DFT results

DFT (r2SCAN) predicts that the (010) surface of Zr2CrN3 [Immm] (6.7 Å film) has a magnetization M of 0.51 μB/atom.
DFT-PBEsol gives Cu3Nb2O8 [P-1] (remark: not the ground state) a magnetization M of 0.21 μB/atom.
BEEF-vdW gives a (100) slab of CuNiO₂ (about 7 Å thick (on the ordered crystal's own axes), with Li for the outermost Cu) a magnetization M of 0.08 μB/atom.
DFT-PBEsol gives tetragonal Pt₂Ni₂Cu₃Ru [I4mm] a magnetization M of 0.11 μB/atom.
hybrid DFT (HSE06) gives a cubic Cs₂LiFeCl₆(1 1 0) slab [Fm3̄m] (10.6 Å film) (remark: not the ground state) a magnetization M of 0.50 μB/atom.
rMS-RPBEl predicts that tetragonal neodymium ditelluride (NdTe₂) [P4/nmm] has a magnetization M of 1.07 μB/atom.
DFT-PBEsol predicts that a rhombohedral CoCu(101̄1) slab [R3̄m] (6.4 Å film) has a magnetization M of 0.82 μB/atom.
hybrid DFT (HSE06) gives tetragonal manganese aluminum (MnAl) [P4/mmm] a magnetization M of 1.65 μB/atom.
DFT-PBEsol predicts that a hexagonal Zr₃CoAl₃Sn₂(101̄0) slab [P6̄2m] (6.0 Å film) has a magnetization M of 0.00 μB/atom.
DFT (r2SCAN) gives the (100) surface of Co2NiCu [I-4m2] (5.3 Å film) a magnetization M of 1.13 μB/atom.
DFT (r2SCAN) predicts that tetragonal MnFe₅Ni [I4mm] has a magnetization M of 2.38 μB/atom.
hybrid DFT (HSE06) gives a (110) film of CrZn4 (about 13 Å thick ({210} on the underlying cubic axes), with Cd for the outermost Zn) a magnetization M of 0.77 μB/atom.
DFT (r2SCAN) gives rhombohedral HoCsSe₂ [R3̄m] a magnetization M of 1.00 μB/atom.
vdW-DF-cx predicts that an orthorhombic Co₄Ni₃(1 0 0) slab [Immm] (4.9 Å film) has a magnetization M of 1.29 μB/atom.
DFT (r2SCAN) predicts that a trigonal UCu₂P₂(112̄0) slab [P3̄m1] (5.8 Å film) (remark: doubtful: the cell isn't fully relaxed) has a magnetization M of 0.41 μB/atom.
DFT-PBEsol predicts that an orthorhombic HfCrAl₄(0 0 1) slab [Pmma] (13.1 Å film) has a magnetization M of 0.23 μB/atom.